DFT results

According to r2SCAN+rVV10, rhombohedral GaCr$_{3}$VTe$_{8}$ [R3m] has a mean Ga Bader volume of 18.5 Å^3, a mean Cr Bader volume of 12.2 Å^3, a mean V Bader volume of 12.0 Å^3 and a mean Te Bader volume of 35.1 Å^3.
According to r2SCAN+rVV10 shifted to the HSE06 gap, trigonal LiPbNpBr$_{6}$ [P-31c] has a refractive index perpendicular to the c axis at 589 nm of 2.01 and a refractive index along the c axis at 589 nm of 1.99.